crystal & symmetry & system & method & remark & result \\
\hline
a free-standing (10-10) film of 12 cation layers cut from α (corundum, R-3c) Al2O3 & - & indexed on a 4.8 × 4.8 × 13.0 Å cell, with 3 HCl taken up on each face per 62 Å² cell & r²SCAN+rVV10 & not checked against measurements & mean Cl–cation distance for Cl atoms bonded to 1 cation at the surface 2.19 Å; mean QTAIM charge of surface chlorine bonded to 1 cation -0.80 e; average bond length of 2-fold coordinated surface Cl 2.45 Å; mean Bader charge of 2-coordinate chlorine at the surface -0.80 e; average bond length of 3-fold coordinated surface O 1.82 Å; mean Bader charge of 3-coordinate oxygen at the surface -1.64 e \\
wurtzite AlN(0001) film sandwiched between Ta-terminated TaC(111) electrodes under short-circuit conditions & - & d = 8 cation planes, B1-phase TaC strained to be commensurate with the film, one domain, abrupt junctions, P pointing toward higher plane numbers & r²SCAN+rVV10 & not checked against measurements & average Bader charge of the cations in cation plane 7 2.40 e; average Bader charge of the cations in cation plane 8 1.76 e \\
Mo & Im-3m & Ag migration by the vacancy mechanism, on Mo's site, paired with a vacancy of Mo & optB86b-vdW on r²SCAN geometries & the same calculation in r2SCAN missed its lab check on differences between solutes & diffusion activation energy at the equilibrium vacancy concentration 3.60 eV; diffusion activation energy at constant vacancy concentration 0.71 eV \\
adsorbed SiF₂N(CH₃)₂ on Si-terminated NiSi₂(111) & - & - & optB88-vdW//rev-vdW-DF2 & the same calculation in rev-vdW-DF2 missed its lab check & E_f vs. CH₄(g), NH₃(g), SiH₄(g), HF(g) and H₂(g) -2.20 eV \\
Re adatom on free-standing graphene with a divacancy & - & - & RPBE on r²SCAN+rVV10 geometries & the same calculation in r2SCAN+rVV10 missed its lab check & energy relative to an adatom on the pristine sheet at its deepest site -7.38 eV; transition-state energy for passing through the sheet, relative to an adatom on the pristine sheet -5.64 eV \\
SiH₃SiH₂SiH₂ adsorbed on the Ti-precovered Si-terminated C54-TiSi₂(111) surface (17.6 Ti/nm²) & - & surface cell area 1.36 nm² & optB88-vdW//rev-vdW-DF2 & the same calculation in rev-vdW-DF2 missed its lab check on clean surfaces; the program warned about an electronic state; an adsorbed state may be short-lived & formation energy (reference species: SiH₄(g), H₂(g)) -2.41 eV; shift in adsorption energy vs. the clean surface (positive if weaker) -1.80 eV \\
Al3Sc & Pm-3m & free-standing 1.31 nm diameter [111] nanowire, 56 atoms per repeat, as Al42Sc14, 300 K, current along the wire & PBEsol on rescaled r²SCAN geometries & not checked against measurements & ballistic conductance for a Fermi level shift of -0.2 eV 4.37 G₀; ballistic conductance for a Fermi level shift of -0.1 eV 4.37 G₀; ballistic conductance for a Fermi level shift of +0.1 eV 3.04 G₀; ballistic conductance for a Fermi level shift of +0.2 eV 2.23 G₀ \\
Si(100)-(2×1) with H-Si-Si-H surface dimers (one H per dimer atom) & - & reaction Si-H* + Hf(MeCp)2Me(OMe) → Si-Hf(MeCp)2(OMe)* + CH4 (Hf(MeCp)2Me(OMe) = methoxo(methyl)bis(methylcyclopentadienyl)hafnium), 1.18 nm² supercell & ωB97M-V//r²SCAN+rVV10 & r2SCAN+rVV10 missed its lab check on barriers & transition-state energy relative to the adsorbed state 1.68 eV; ΔE_TS (vs. separated reactants) 0.83 eV \\
dissociative electron attachment to gas-phase CF₃CHFCHF₂ producing CF₃CHF⁻ and CHF₂ & - & parent molecule: 1,1,1,2,3,3-hexafluoropropane & B2GP-PLYP-D3(BJ)//ωB97X-D3(BJ) & not checked against measurements & 0 K thermochemical limit for the reaction 2.37 eV \\
SiClI* → SiI* + Cl* on Si-terminated TiSi(210) (b < c < a) & - & - & r²SCAN+rVV10//rev-vdW-DF2 & the same calculation in rev-vdW-DF2 missed its lab check & activation energy from the adsorbed reactant 0.26 eV \\
unsupported (100) nanosheet of 8 cation layers taken from the Pbcn polymorph of TiO₂ (isostructural with α-PbO₂) & - & pristine surface, indexed using lattice parameters 4.5, 5.5 and 4.9 Å & LDA on r²SCAN+rVV10 geometries & not checked against measurements; these methods wrongly put other TiO2 phases below rutile & total energy referenced to the bulk rutile structure (space group P42/mnm) 288.8 meV per cation; ΔE_bulk of the parent crystal vs. rutile (P42/mnm) -28.2 meV per cation \\
parallel-aligned van der Waals bilayer of CdBr₂ atop InSe undergoing the AbbA BcA to AbbA CaB sliding transition & - & anion positions in capital letters, lowest plane first, strained to remove the lattice mismatch & rev-vdW-DF2 & not checked against measurements; sensitive to the choice of valence shells & interlayer binding energy (in AbbA CaB stacking) 13.65 meV/Å²; sliding barrier (out of AbbA CaB stacking) 15.93 meV per unit cell; sliding barrier per area (out of AbbA CaB stacking) 1.141 meV/Å²; sliding barrier (out of AbbA BcA stacking) 15.33 meV per unit cell; peak interlayer shear stress (out of AbbA CaB stacking) 254 MPa \\
a-In-Ga-O (cation ratio In:Ga = 2:1) & - & In atom (bonded to 6 O; 3.76 Å from the defect) at interstitial H (charge -1; as H on metal; nearest metals In at 1.8 Å, In at 2.2 Å, Ga at 2.3 Å, In at 2.6 Å and Ga at 3.5 Å) & HSE06 on r²SCAN geometries & such values missed their lab check, which had only other elements; a learned potential made the glass; usually not the lowest form at this charge & nuclear quadrupole interaction constant C_Q(¹¹⁵In) 294 MHz \\
baddeleyite-type hafnium dioxide & - & defect pair of a N-on-O substitution and a F-on-O substitution, charge +1, spin 1/2, on the O site with 3 Hf at a mean 2.08 Å and the O site with 3 Hf at a mean 2.08 Å, about C1 symmetry, nucleus: Hf with 6 O at 2.03 to 2.24 Å and 1 N at 2.18 Å, 2.18 Å from the atom with the most spin & HSE06 & this charge is never the stable one & local spin population from Voronoi analysis -0.007 electrons; l = 0 projected spin population in the atom's PAW sphere -0.001 electrons; net p-electron spin within the atom's projector augmented-wave sphere -0.001 electrons; d-orbital spin population in the atom's PAW sphere -0.010 electrons \\
β-Si3N4 & P63/m & O on N's site next to P on Si's site, in its lowest form at each charge & DD-r²SCAN & the pair may not be bound; not checked against measurements & algebraically smallest eigenvalue of P_ij, the elastic dipole tensor, in the +2 charge state with E_F at the valence-band edge (positive if the crystal expands) -7.4 eV; elastic dipole P_mid (intermediate eigenvalue, positive for outward expansion of the crystal), charge +2, E_F = VBM -5.3 eV; largest principal value of the elastic dipole tensor in charge state +2 with the Fermi level at the VBM (positive for lattice expansion) -3.3 eV \\
monoclinic (P21/c) HfO2 with La on 6.25% of the cation sites, Al on 6.25% of the cation sites and compensating vacancies on 3.12% of the O sites & - & stress-free, one quasi-random Hf28La2Al2O62 cell & LDA & linear only in small fields & direction-averaged clamped-strain static permittivity 19.3; lowest principal static κ at fixed strain 16.5; intermediate principal clamped static permittivity ε^S 19.8; largest eigenvalue of the static dielectric tensor at fixed strain 21.7 \\
a-In-Ga-O (cation ratio In:Ga = 3:1) & - & In atom (bonded to 6 O at 2.08 to 2.37 Å) (the higher in coupling of 2 such), sample 3, generated by quenching, no defect introduced & LAK on r²SCAN geometries & such values missed their lab check, which had only other elements; a learned potential made the glass; the sign means little, as η is near 1 & nuclear quadrupole interaction constant C_Q(¹¹⁵In) 220 MHz \\
gaseous ReCl5 & - & name: rhenium pentachloride & ωB97M-V without VV10//ωB97X-D3(BJ) & - & dipole moment 0.01 D \\
the gas-phase reaction AsH3 + HF → AsH2F + H2 & - & - & r²SCAN-D4//PBE0-D3(BJ) & not checked against measurements; the barrier from the reactants' complex may be much higher & apparent enthalpy barrier of the single step at 298 K, relative to infinitely separated reactants 205.5 kJ mol⁻¹ \\
CH₃CCH on Si-terminated MnP-type RhSi(011), axes b < a < c & - & - & rev-vdW-DF2 & - & ΔE_ZPE upon adsorption 0.09 eV; Bader net charge Q_ads -1.33 e; work function change upon adsorption at one adsorbate per 1.58 nm² -0.15 eV; ω_max of the adsorbate (harmonic) 2996 cm⁻¹ \\
(111) face of bare gold & - & ordered monolayer of the thiol C4H10S (R-SH → RS* + ½ H2, R = butyl), 4.58 molecules/nm², 1 per cell & optB88-vdW on rev-vdW-DF2 geometries & this kind of calculation missed its lab check; without the metal adatoms that real thiolates bind; such changes were mostly too negative; noisy by about 0.05 eV; without the herringbone reconstruction & work function change upon coating -1.43 eV \\
a-In-Ga-O (cation ratio In:Ga = 1:5) & - & O atom (of a hydroxyl; neighbours Ga at 1.91 Å (which has 4 O), Ga at 1.97 Å (5 O); H at 0.999 Å; 1.0 Å from the defect) at interstitial H (charge +1; as a hydroxyl; nearest metals Ga at 2.3 Å, Ga at 2.4 Å, Ga at 2.5 Å, In at 3.1 Å and In at 3.2 Å) & HSE06 on r²SCAN geometries & such values missed their lab check; a learned potential made the glass & ¹⁷O C_Q 5.00 MHz; asymmetry parameter of the nuclear quadrupole interaction 0.76 \\
amorphous In-Ga-Zn-O (In:Ga:Zn = 10:1:1) & - & O atom (bonded to 3 In and 1 Ga; 2.86 Å from the defect) at an O vacancy (charge 0; the missing O was bonded to 4 In; nearest metals In at 1.7 Å, In at 2.3 Å, In at 2.6 Å, In at 2.7 Å and Ga at 3.4 Å) & HSE06 on r²SCAN geometries & such values missed their lab check; a learned potential made the glass; it may ionize in a larger cell & ¹⁷O C_Q 1.18 MHz \\
CO on clean NiAl(110) & - & adsorbed without dissociation, 1.08/nm² & r²SCAN+rVV10 & - & sum of the net atomic Bader charges over the adsorbate -0.26 e; change in work function on adsorption (ΔΦ) 0.08 eV \\
a shorted capacitor of polar (Pca21) Hf0.5Zr0.5O2 (001) between Mo(110) electrodes & - & 8 cation planes thick, ordered alloy, bcc Mo strained to fit the film, abrupt single-domain model, polarization counted from cubic fluorite, polarized from bottom to top, with one O vacancy between cation planes 5 and 6 from the bottom, on a site that is fourfold in the bulk, one per 79 Å², neutral cell, planes counted from the interface that the polarization points away from & r²SCAN+rVV10 & not checked against measurements & average Bader charge of the cations in cation plane 1 2.45 e; average Bader charge of the cations in cation plane 2 2.67 e; average Bader charge of the cations in cation plane 3 2.67 e; average Bader charge of the cations in cation plane 4 2.67 e; average Bader charge of the cations in cation plane 5 2.54 e; average Bader charge of the cations in cation plane 6 2.59 e \\
solid Cr(C8H10)(CO)3 (C8H10 has SMILES Cc1cccc(C)c1) & - & molecular crystal, space group P21/m, 2 formula units per primitive cell & r²SCAN+rVV10//rev-vdW-DF2 & the same calculation in rev-vdW-DF2 missed its lab check on differences between like compounds; melting and decomposition are ignored & base-10 logarithm of the vapor pressure in Pa at 25 °C -2.8; base-10 logarithm of the vapor pressure in Pa at 50 °C -1.3; base-10 logarithm of the vapor pressure in Pa at 100 °C 1.0; base-10 logarithm of the vapor pressure in Pa at 150 °C 2.7; sublimation temperature at 1 Torr vapor pressure 405 K \\
germanium & Fd-3m & 90° Shockley partial dislocation with an Cl interstitial, Burgers vector 1/6⟨112⟩, line along ⟨110⟩, glide plane (111), core structure: glide set, with the double-period reconstruction, one defect per 16.1 Å of line & HSE06 on r²SCAN geometries & the same calculation in r2SCAN missed its lab check in Si; an electronic state is unsure & binding energy to the dislocation (positive = attractive) for a mid-gap Fermi level, charge state -1 at the core and +1 in the bulk 1.67 eV; defect–dislocation binding energy for q = +1, positive for attraction 1.60 eV \\
an isolated pair of neutral Tc and Tl atoms & - & lowest electronic state found, relative to the separate atoms & scalar-relativistic r²SCAN & not checked against measurements; r2SCAN's free Tc atom has a configuration that isn't the lowest in CCSD(T); lacks spin-orbit coupling, which matters here & pair potential V(r) at r = 1.1 Å 183.8 eV; pair potential V(r) at r = 1.2 Å 121.2 eV; pair potential V(r) at r = 1.3 Å 80.65 eV; pair potential V(r) at r = 1.4 Å 54.01 eV; pair potential V(r) at r = 1.5 Å 36.05 eV; pair potential V(r) at r = 1.6 Å 23.70 eV \\
gas-phase reaction SiH3(nPr) → SiH2 + C3H8 & - & - & PBE0-D3(BJ) & - & enthalpy change of the reaction at 298 K 233.1 kJ mol⁻¹; entropy of reaction at 298 K and 1 bar 148 J/(mol K) \\
alpha-quartz silicon(IV) oxide & P3₂21 & defect pair of F at an interstitial site and a B-on-Si substitution, charge -1, spin 1/2, about C1 symmetry, nucleus: Si with 1 F at 1.64 Å and 4 O at 1.64 to 1.85 Å, 1.66 Å from the atom with the most spin & r²SCAN on HSE06 geometries & the isotropic part lacks core polarization & isotropic hyperfine constant a(²⁹Si) 49.6 MHz; axial spin-dipolar term b of the ²⁹Si A-tensor (A∥ = a_iso + 2b) -2.03 MHz \\
clean Si0.75Ge0.25(001)-2×1 & - & band of the Si-Si stretch of SiH bonded to two Cl and Si (mixed with the motion of the slab's own bonds; symmetric Si-Cl stretch of Cl bonded to Si; one mode per cell) at the reacting site after the step SiH2Cl2(g) → SiHCl2* + H* (at the two atoms of one dimer (bare Si and bare Si)), 2.4 nm² cell & PBEsol & not checked against measurements; the product may have lower forms; rough, from few k-points & integrated IR absorption intensity per cell, summed over both in-plane polarisations 3.8 km/mol \\
Sn_Ni substitutional defect at the (110) twin boundary of MnP-type NiSi & - & solute coverage of 1.47 nm⁻² & RPBE & not checked against measurements & segregation energy at the most favourable site relative to the corresponding bulk NiSi site, negative if bound -0.75 eV \\